DFT results

At the GGA-PBE level, CuZn4 (C2/m, no. 12) (+2% uniaxial strain along [100]) shows a volume of 14.2 Å³ per atom.